{"formula": "CaFeO4", "sg": "I41/a", "xc": "PBEsol+SOC", "max. atomic spin moment ms [μ_B]": 1.188, "maximum magnitude of the site-projected orbital moment [μ_B]": 0.023}
{"formula": "AuGeBi", "sg": "P3m1", "xc": "PBEsol", "E_form [eV per atom]": 0.04}
{"formula": "CuNi2Co", "sg": "P4/mmm", "xc": "HSE06", "lowest zone-center optical phonon frequency (negative if imaginary) [cm^-1]": 145.5}
{"formula": "Ti4MoWC4", "sg": "Pm", "case": "+1.5% biaxial strain in the (001) plane, other dimensions held", "xc": "r2SCAN", "density of states N(E) averaged over approximately EF ± 0.2 eV [states/eV per atom]": 0.301, "total energy per atom referenced to zero strain [meV per atom]": 9.043, "direction-averaged in-plane stress σip (positive for tension) [GPa]": 7.868}